Computed values

1. LiHoS2 (space group R-3m, no. 166): DFT-r2SCAN density ρ 4.87 g cm⁻³, decomposition energy (negative if stable) -59 meV/atom
2. Y2Ir (space group Fm-3m, no. 225): DFT-r2SCAN density ρ 7.88 g cm⁻³, decomposition energy (negative if stable) 43 meV/atom, E_coh 5.84 eV/atom, electronic DOS g(E_F) 1.07 per eV per atom
3. Sc6VTe7I7 (space group R32): r2SCAN+D4 density ρ 4.77 g cm⁻³, decomposition energy (negative if stable) 69 meV/atom
4. BiAl2Te4 (space group P-4n2): r2SCAN+rVV10 density ρ 5.21 g cm⁻³, decomposition energy (negative if stable) 154 meV/atom, E_coh 3.18 eV/atom